Computed values

| formula | symmetry | theory | result |
|---|---|---|---|
| CdBiSbTe | R3m | DFT-r2SCAN | ρ 5.983 g/cm^3; mean nearest-neighbour (NN) spacing 2.870 angstrom; lattice parameter a 4.502 angstrom; cell length c 27.07 angstrom; mean Bi-site bond distance (CN = 4) 3.160 angstrom |
| Be5Cu | F-43m | MACE-MPA-0 (machine-learned potential) | bulk modulus B 153 GPa |